## CuGd2O6Ti in P21/m, monoclinic
r2SCAN+U results
shear modulus: 77 GPa
Young's modulus: 200 GPa

## N2ScTi in I41/amd, tetragonal
r²SCAN results
density: 4.86 g/cm³
energy above competing phases: 26 meV/atom
cohesive energy: 6.61 eV/atom
states at Fermi level: 0.33 per eV per atom

## Li2MgNb4O8 in R-3m, rhombohedral
r²SCAN results
formation energy: -2.63 eV per atom

## Nb3As2Te2 in R-3m
optB86b-vdW results
formation energy: -0.56 eV per atom

## Bi5LaO9 in Cm, monoclinic
r2SCAN+rVV10 results
theoretical band gap: 1.49 eV

## C2N4Th in Fddd, orthorhombic
r²SCAN results
density: 5.63 g/cm³
energy above competing phases: -97 meV/atom
cohesive energy: 6.59 eV/atom

## Ni9In7Ga2 in P6/mmm
r²SCAN results
volume: 16.4 Å³ per atom

## Cd2Se3Zn in Imm2, orthorhombic
r2SCAN+rVV10 results
formation energy: -0.75 eV per atom

## Pb7Bi4Te11Se2 in P-3m1
HSE results
remark: without spin-orbit coupling
theoretical band gap: 0.70 eV

## KNaSb2Se4 in P1, triclinic
HSE results
theoretical least direct gap: 1.71 eV
theoretical band gap with spin-orbit coupling: 1.61 eV

## KTe4Y(001) in P4/nbm, tetragonal
r2SCAN+rVV10 results
ionization potential: 1.56 eV

## AgMg4V3O12 in I-42d
r²SCAN results
volume: 11.5 Å³ per atom

## AsFePtSb5(100) in C2/m, monoclinic, spin-unpolarized
r²SCAN results
surface energy: 0.98 J/m²

## BaSrB4C4 in I422
r²SCAN results
formation energy: -0.32 eV per atom

## Hf3O8Sn in P-43m, cubic
PBEsol, of the electrons alone, at long wavelengths results
refractive index: 2.281
birefringence: 0.000

## Sc6O5N in P-3m1
GGA-PBEsol results
net magnetic moment: 0.00 μB per atom

## OsSi in P213
a learned potential, quasi-harmonic to first order, on a structure that the potential relaxed and DFT didn't results
thermal expansion along c at 300 K by a learned potential: 4.7 10⁻⁶/K

## LiSnMoF6 in P-31c
r2SCAN+U results
bulk modulus: 60 GPa

## BaLaThAu3Bi4 in Cc, temperature: 300, bands: hse06, carriers: holes, doping: 19
phonons at Γ and the response to a field (r2SCAN) results
static permittivity, as AMSET was given it: 38.0
polar phonon's effective energy: 10 meV

## Ge3SiTe6 in R3, rhombohedral, temperature: 600, bands: hse06, carriers: electrons, doping: 19
strained cells' levels (r2SCAN, without spin-orbit coupling) results
electrons' deformation potential: 0.7 eV

## MgTe2 in Pbca, orthorhombic
HSEsol results
theoretical least direct gap: 1.63 eV
theoretical band gap with spin-orbit coupling: 1.61 eV
density: 5.34 g/cm³
energy above competing phases: 25 meV/atom

## Na2NbO4Ta in P-3m1, trigonal
r²SCAN results
shear modulus: 116 GPa
Young's modulus: 282 GPa

## Ni3W4S8Br6 in P312
r2SCAN+rVV10 results
formation energy: -0.81 eV per atom

## DyN2Ta(112) in Pnma, orthorhombic
r²SCAN results
surface energy: 1.74 J/m²